[HSE06 hybrid DFT] In_ad on free-standing ML GaSe (remark: such values missed their lab check): charge-state transition level (+1/0) referenced to the VBM = 2.25 eV, charge-state transition level (+1/0) under the CBM = 0.60 eV, (+1/0) charge transition level relative to the vacuum level = -4.06 eV, charge-state transition level (0/-1) referenced to the VBM = 2.32 eV, charge-state transition level (0/-1) under the CBM = 0.53 eV, (0/-1) charge transition level relative to the vacuum level = -3.99 eV
[r2SCAN meta-GGA] alpha-quartz silicon dioxide in P3221, complex of Hf substituting for Si and N substituting for O, charge-state-specific ground-state geometry (remark: the pair may not be bound; not checked against measurements): charge-state transition level (+1/0) referenced to the VBM = 0.88 eV, pressure dependence of the (+1/0) level above EV, d(ET − EV)/dP = 67 meV/GPa, d(EC − ET)/dp, +1/0 level = 26 meV/GPa
[G0W0 from r²SCAN + r²SCAN relaxation energies] cubic boron nitride, Pt substituting for B (remark: spin-orbit coupling matters here, and is left out; less sure for a partly filled d or f shell; a charge may not be stable; an unsure finite-size correction; the host's gap may be too narrow; not converged with the cell's size; not checked against measurements): charge-state transition level (+3/+2) referenced to the VBM = 0.01 eV
[HISS] monoclinic IGZO in P2/m, complex of Al substituting for Zn and a Ga vacancy defect, cation-ordered cell, M = 1 μB at charge -1, M = 0 μB at charge -2 (remark: one charge is never the lowest (negative U); the same atoms are lower as another defect; this method missed its lab check): charge-state transition level (-1/-2) referenced to the VBM = 1.99 eV, charge-state transition level (-1/-2) under the CBM = 2.05 eV